## isolated Ru_ad on Cu(110) (biaxial tension, ε = 3%)
transition-state theory on RPBE with r2SCAN+rVV10's prefactor results
remark: not checked against measurements; the adatom is metastable, as it's lower once it enters or rearranges the surface; the prefactor is assumed, and may be tenfold off
rate per path of exchange with a surface atom (25 °C): 7.2e+06 s⁻¹
rate per path of exchange with a surface atom (100 °C): 9.3e+07 s⁻¹
rate per path of exchange with a surface atom (250 °C): 1.7e+09 s⁻¹
rate per path of exchange with a surface atom (400 °C): 8.6e+09 s⁻¹

## single Cu adatom on W(110) with Bi in a quarter of its top layer
transition-state theory on r2SCAN+rVV10 results
remark: not checked against measurements; the adatom is metastable, as it's lower once it enters or rearranges the surface; probably depends on the cell's size; the added element's arrangement is assumed; the prefactor is assumed, and may be tenfold off
rate per path of exchange with a surface atom (25 °C): 0.069 s⁻¹
rate per path of exchange with a surface atom (100 °C): 44 s⁻¹
rate per path of exchange with a surface atom (250 °C): 70000 s⁻¹
rate per path of exchange with a surface atom (400 °C): 4.2e+06 s⁻¹

## single W adatom on Ta(110) with Al in a quarter of its top layer
transition-state theory on RPBE with r2SCAN+rVV10's prefactor results
remark: not checked against measurements; the added element's arrangement is assumed; the prefactor is assumed, and may be tenfold off
rate per path of exchange with a surface atom (25 °C): 4.1e-12 s⁻¹
rate per path of exchange with a surface atom (100 °C): 2.7e-07 s⁻¹
rate per path of exchange with a surface atom (250 °C): 0.083 s⁻¹
rate per path of exchange with a surface atom (400 °C): 92 s⁻¹